With DFT-r2SCAN, we obtain for substitutional C on an O site near the amorphous Al2O3/amorphous InGa3Zn2O8 interface (a-InGa3Zn2O8 side of interface 1, d = 1.0 Å) (remark: one site in one model; one charge is only metastable; the glass itself may hold the carrier; a nearby site is lower; a lower state of another sort isn't counted; includes a wider rearrangement of the stack; an unsure charge correction; the same calculation in HSE06 missed its lab check) an E(+6/+4) − EV, with EV of amorphous InGa3Zn2O8 of 2.40 eV.